Simulation summary

rSCAN run on PtSeTe in P3m1, No. 156 (remark: doubtful: it includes the strain energy of another functional's geometry) finished: formation energy = -0.39 eV per atom
BLYP run on infinite-layer CaCoO2 in P4/mmm, No. 123 finished: magnetic moment = 0.52 μB per atom
LDA run on As2FeGaO6 in R3m (remark: not the ground state) finished: largest spin moment on one atom = 4.082 μB
PBE+D3(BJ) run on TiSnS2TeSe in P3m1, No. 156, (1,1) superlattice finished: density = 5.250 g/cm³, mean distance to the nearest neighbour = 2.580 Å, lattice constant a = 3.649 Å, lattice constant c = 11.99 Å, mean distance from Se to its 3 nearest neighbours = 2.670 Å, mean distance from Te to its 3 nearest neighbours = 2.807 Å
PET-OMAD-S (machine-learned potential) run on Ti2MoWSe2S2 in P3m1, 1 + 1 superlattice finished: elastic constant C44 = 157.1 GPa
PET-OMat-S (machine-learned potential) run on Au-Cu compound AuCu2 in P-3m1, No. 164 finished: formation energy = 0.04 eV per atom
PBEsol run on Co-Ni-Cu compound CoNiCu in Imm2, No. 44 finished: formation energy = 0.09 eV per atom
MS2 run on Au-Cu-In compound Au2CuIn in Pmmm, No. 47 (remark: doubtful: it includes the strain energy of another functional's geometry) finished: formation energy = -0.12 eV per atom